Simulation summary

HSE06 hybrid DFT gives Rh2AgGe (space group P4/mmm, #123) (P4/mmm ordering, 67% unlike pairs) a N(E) within ~0.4 eV of EF of 0.427 states/eV per atom.
DFT (PBEsol) predicts that Pd3Fe7 (space group C2/m, #12) (↑↓↑↓ spin stacking of (010) planes) has a N(E) within ~0.4 eV of EF of 1.608 states/eV per atom, a maximum atom-resolved spin moment of 2.436 μB and a ΔE relative to the FM-initialized calculation of 123.8 meV per Fe atom.
AM05 predicts that LaIrSi (space group P2_13, #198) has a N(E) within ~0.4 eV of EF of 0.408 states/eV per atom.
r²SCAN+D3(BJ) predicts that TaW3Se8 (space group Pmm2, #25) ((010)-plane biaxial strain: +0.8%) has a N(E) within ~0.4 eV of EF of 0.260 states/eV per atom, an E_strained − E_unstrained of 1.863 meV/atom and an avg. in-plane stress (+ = tension) of 1.808 GPa.
vdW-DF3-opt2 gives BaPbTiNbO6 (space group I4/mmm) (at 3 GPa) a N(E) within ~0.4 eV of EF of 0.236 states/eV per atom.
HLE17 gives Ni2Au3CuSn6 (space group P-31m) (remark: doubtful: the average over energy may be far from the value at the Fermi level itself, and can even change the other way) a N(E) within ~0.4 eV of EF of 0.401 states/eV per atom.
DFT-LDA gives C8H6N2O2Te4 (space group P-1) (-1.5% biaxial strain in the (010) plane) a N(E) within ~0.4 eV of EF of 0.097 states/eV per atom.
HSE06 hybrid DFT predicts that Ag8In3Sn (space group R3m, #160) (+2% uniaxial deformation along [0001]) has a N(E) within ~0.4 eV of EF of 0.309 states/eV per atom, an E_strained − E_unstrained of 1.785 meV/atom and a uniaxial stress (tension positive) of 1.527 GPa.